First-principles data

Q: What does a mean-field microkinetic model on RPBE//rev-vdW-DF2 (worse than guessing on published processes) give for Mo growth on Mo(110) by thermal ALD, half-cycle A: MoO<sub>2</sub>I<sub>2</sub>, half-cycle B: SiH(CH<sub>3</sub>)<sub>3</sub> (doses: 10 Pa for 2 s then 100 Pa for 10 s, with 5 s purges) (remark: this model missed its lab check; some by-products' volatility is assumed; saturation is unsure, as dense layers rebuild the surface; no growth of Mo, with solid C favoured; that may be false, as this functional puts deposition too far uphill)?
A: The net Mo GPC at 200 °C is 0.00 atoms/nm² and the net Mo GPC at 300 °C is 0.00 atoms/nm².